DFT results

PuRh3 (Pm-3m)
functional: r2SCAN meta-GGA
400–700 nm absorption cross section per volume of a sphere in water in the small-particle limit: 14 μm²/μm³
700–1350 nm absorption cross section per volume of a sphere in water in the small-particle limit: 4.0 μm²/μm³

orthorhombic Nb3Be3Ga2 (Cmcm, no. 63)
functional: r2SCAN meta-GGA
average Bader volume per Nb atom: 16.1 Å3
average Bader volume per Be atom: 5.6 Å3
average Bader volume per Ga atom: 19.8 Å3

rhombohedral Ba2Mg16Ag (R3m, no. 160)
functional: r2SCAN meta-GGA
free-carrier plasma frequency: 3.33 eV
square root of the mean-square Fermi velocity: 4.69 ×10⁵ m/s
product of electrical resistivity ρ and carrier mean free path λ: 22.5 ×10⁻¹⁶ Ω m²
smallest intraband plasma frequency: 2.93 eV
largest principal value of ωp: 4.02 eV
ρλ along the most favorable axis: 16.3 ×10⁻¹⁶ Ω m²

monoclinic ordered Pa3PTe1.5S0.5 (C2/m, no. 12)
functional: r²SCAN+rVV10
imaginary part of the interband dielectric function at 3 eV: 7.8
imaginary part of the interband dielectric function at 5 eV: 9.5

orthorhombic Mo3Ir5 (Amm2, no. 38)
functional: r2SCAN meta-GGA
free-carrier plasma frequency: 4.24 eV
square root of the mean-square Fermi velocity: 3.97 ×10⁵ m/s
product of electrical resistivity ρ and carrier mean free path λ: 12.5 ×10⁻¹⁶ Ω m²
smallest intraband plasma frequency: 4.00 eV
largest principal value of ωp: 4.40 eV
ρλ along the most favorable axis: 11.4 ×10⁻¹⁶ Ω m²

triclinic Cr4OF11 (P1, no. 1)
functional: r²SCAN+U shifted to the HSE06 gap
zero-frequency electronic refractive index: 1.76
ε∞: 3.11
refractive index at 589 nm: 1.85
double refraction at long wavelengths: 0.322
birefringence at a wavelength of 589 nm: 0.468
E_onset (direct absorption, α = 1/μm): 2.74 eV

orthorhombic Hf2Sb2S7 (Imm2, no. 44)
functional: r²SCAN+rVV10
average Bader volume per Hf atom: 12.5 Å3
average Bader volume per Sb atom: 26.8 Å3
average Bader volume per S atom: 26.0 Å3

monoclinic Er3AmS6 (P21/m, no. 11)
functional: r2SCAN meta-GGA
average Bader charge of Er: 1.98 e
average Bader charge of Am: 1.78 e
average Bader charge of S: -1.29 e

orthorhombic TiNiRhCu (Pmmm, no. 47)
functional: r2SCAN meta-GGA
computed band gap: 0.00 eV

monoclinic PdBrCl (P21/c, no. 14)
functional: r²SCAN+rVV10
electron effective mass at 7° from [101]: 0.83 mₑ
effective electron mass in the b direction: 0.99 mₑ
electron effective mass at 11° from [10−1]: 3.9 mₑ

orthorhombic Er2PoS2 (Immm, no. 71)
functional: r²SCAN+rVV10 shifted to the HSE06 gap
remark: 4f levels left out
computed onset–gap separation (E_onset − E_gap): 0.31 eV
E_onset (direct absorption, α = 10/μm): 2.64 eV
linear absorption coefficient (direct transitions, 589 nm): 0.00 per μm
ideal solar cell efficiency for a 0.5 μm thick absorber with direct absorption only: 11.2 %

orthorhombic BaGa2O4 (Cmc21, no. 36)
functional: r²SCAN shifted to the HSE06 gap
refractive index along the a axis at 589 nm: 1.79
refractive index at 589 nm for light polarized along b: 1.81
refractive index at 589 nm for light polarized along c: 1.80

Ca3YRh8 (R3m)
functional: r2SCAN meta-GGA
remark: metallic, and in good metals electrons carry most of the heat
ratio of bulk to shear moduli (K/G): 2.51
longitudinal sound velocity: 5.21 km/s
transverse sound velocity: 2.66 km/s
Debye-averaged speed of sound: 2.98 km/s
θ_Debye: 341 K
minimum lattice thermal conductivity κ_min: 0.87 W m⁻¹ K⁻¹

trigonal SrBiNbO6 (P-31c, no. 163)
functional: r2SCAN meta-GGA
E above hull: 87 meV per atom
cohesive energy (E_coh): 5.31 eV per atom
density: 5.86 g/cc
energy of formation including the spin-orbit interaction: -2.192 eV per atom

monoclinic K2CePaSe4 (P2/m, no. 10)
functional: r²SCAN+rVV10
NN Pa–Se separation: 2.94 Å
NN Ce–Se separation: 2.99 Å
NN K–Se separation: 3.27 Å

CaMgRhGe2 (I-4m2)
functional: r2SCAN meta-GGA
shear modulus: 39.9 GPa
Young's modulus: 103 GPa
Poisson's ratio ν: 0.30
density: 5.46 g/cc
bulk modulus B: 83.3 GPa
universal anisotropy: 0.25

rhombohedral CsHgAl2Cl8 (R-3, no. 148)
functional: r²SCAN+rVV10 shifted to the HSE06 gap
computed onset–gap separation (E_onset − E_gap): 2.53 eV
E_onset (direct absorption, α = 10/μm): 3.96 eV
linear absorption coefficient (direct transitions, 589 nm): 0.00 per μm
ideal solar cell efficiency for a 0.5 μm thick absorber with direct absorption only: 0.1 %

monoclinic CsRb2BP2 (C2/c, no. 15)
functional: r²SCAN+rVV10
electron band mass: 0.56 mₑ

tetragonal CaRhAs (I4/mmm, no. 139)
functional: r2SCAN meta-GGA
density of electronic states at εF: 0.56 per eV per atom

MgZr2Au (P4mm)
functional: r2SCAN meta-GGA
CIELAB lightness L*: 82
colour parameter a*: 0.00
b* value: 3
C* (CIELAB color): 3

monoclinic Ba4SrAu4 (C2/m, no. 12)
functional: r2SCAN meta-GGA
400–700 nm absorption cross section per volume of a sphere in water in the small-particle limit: 62 μm²/μm³
700–1350 nm absorption cross section per volume of a sphere in water in the small-particle limit: 7.3 μm²/μm³

rhombohedral LaMgPt4Ga2 (R-3m, no. 166)
functional: r2SCAN meta-GGA
N_5d(EF) of La in states/(eV·La atom): 0.54
N_4f(EF) of La in states/(eV·La atom): 0.080
N_5d(EF) of Pt in states/(eV·Pt atom): 0.19
N_4s(EF) of Ga in states/(eV·Ga atom): 0.060
N_4p(EF) of Ga in states/(eV·Ga atom): 0.36

cubic ordered CsSn0.25Ge0.75Br3 (Im-3m, no. 229)
functional: HSE06 hybrid DFT
computed E_gap with SO coupling: 0.56 eV

cubic HfFeRhSn (F-43m, no. 216)
functional: r2SCAN meta-GGA
R at λ = 450 nm: 45 %
R at λ = 550 nm: 41 %
R at λ = 633 nm: 40 %
R at λ = 650 nm: 42 %